tetragonal CdAl2Te4 (No. 111) by r2SCAN meta-GGA → frequency of the lowest Γ-point optical mode (negative values denote imaginary frequencies) 52.63 cm⁻¹, average κL at room temperature 5.361 W/(m K), lattice contribution to the thermal conductivity normal to the c axis at room temperature 6.388 W/(m K), lattice contribution to the c-axis thermal conductivity at room temperature 3.308 W/(m K), lattice thermal conductivity (κxx + κyy + κzz)/3 at room temperature with one isotope per element 5.502 W/(m K)
tetragonal YSi2NbO8 (No. 119) by r2SCAN meta-GGA → formation enthalpy -3.16 eV per atom
monoclinic TaAu5 (No. 12), +3% equibiaxial strain in (001) by r2SCAN meta-GGA → frequency of the lowest Γ-point optical mode (negative values denote imaginary frequencies) 35.23 cm⁻¹
orthorhombic barium silicide, +0.5% [001] uniaxial strain by PET-OMat-S (machine-learned potential) → E(ε) − E(0) 0.096 meV atom⁻¹, σ (uniaxial, tension positive) 0.210 GPa
monoclinic SnSiS2Se2 (No. 5) by DFT-LDA → formation enthalpy -0.45 eV per atom
trigonal HfSeTe (No. 156), +1% equibiaxial strain in (0001) by r2SCAN+D3(BJ) → frequency of the lowest Γ-point optical mode (negative values denote imaginary frequencies) 91.28 cm⁻¹
monoclinic Ta6O (No. 12), under an applied pressure of 5 GPa by DFT (PBEsol) → electronic DOS in a window of about ±0.2 eV centered on the Fermi energy 0.512 states/eV per atom
trigonal Ga4Al4TeSe7 (No. 156), +1% [11-20] uniaxial strain by PET-MAD-S 1.6+D3(BJ) (machine-learned potential) → frequency of the lowest Γ-point optical mode (negative values denote imaginary frequencies) 12.04 cm⁻¹
tetragonal Sr4CoCuAg2N2 (No. 139) by BEEF-vdW → magnetic moment 0.13 Bohr magnetons per atom
monoclinic MgCdHg2S4 (No. 6) by AM05 → electron effective mass m* 0.11 m_0
TiSn3S4Se4 (P3m1) by r2SCAN+D3(BJ) → V/N 23.9 Å^3/atom
Pb4CdSTe4 (R-3m) by DD-r2SCANH → computed electronic band gap 0.87 eV